{"compound": "hexagonal GePd2", "method": "r²SCAN", "modulus of rigidity (G) [GPa]": 44, "Young's modulus E [GPa]": 122}
{"compound": "Dy2Eu3Si3", "space_group": "Fmm2", "method": "r²SCAN", "remark": "4f moments left out", "maximum atomic magnetic moment μ_max [μ_B]": 6.90, "volume magnetization μ_0M [T]": 1.27, "Fermi-level spin polarization magnitude [%]": 78, "energy by which FM order is favored over the best competing order [meV per magnetic atom]": 22}
{"compound": "AlPO4 (aluminum phosphate)", "space_group": "P-43m", "method": "DD-RSH-CAM", "calculated lowest direct band-to-band transition energy minus band gap in DD-RSH-CAM [eV]": 1.04}
{"compound": "CrFe2NTi3", "space_group": "Fd-3m", "method": "r²SCAN", "cell volume per atom [Å^3/atom]": 12}